crystal & space group & system & method & result \\
\hline
CsGeF5 & P-62c & - & DFT-PBE & density 3.30 g/cm³; energy above competing phases 2 meV/atom; cohesive energy 4.10 eV/atom \\
Mn2Ni4InSn & P4/mmm & - & DFT (r2SCAN) & energy of formation -0.22 eV per atom \\
Li$_{2}$HfV$_{2}$O$_{5}$ & C2/m & - & DFT (r2SCAN) & theoretical least direct gap 1.80 eV \\
V$_{3}$HC$_{2}$O$_{2}$ & R$\bar{3}$m & - & DFT-PBE & density 5.08 g/cm³; cohesive energy 6.14 eV/atom; states at Fermi level 0.52 per eV per atom \\
FeTlO₂ & R3 & - & DFT (r2SCAN) & density 6.73 g/cm³; cohesive energy 4.39 eV/atom \\
Ca$_{5}$MgSn$_{3}$ & Imm2 & - & DFT (r2SCAN) & volume 34.1 Å³ per atom \\
SrNiTeO$_{6}$ & R3 & element: Li & the filling of voids (a learned potential's choice of filling) & Li atoms taken up per formula unit 1 \\
NaMn$_{2}$FeO$_{6}$ & Cm & - & DFT-PBE & density 4.28 g/cm³; energy above competing phases 23 meV/atom; cohesive energy 4.85 eV/atom \\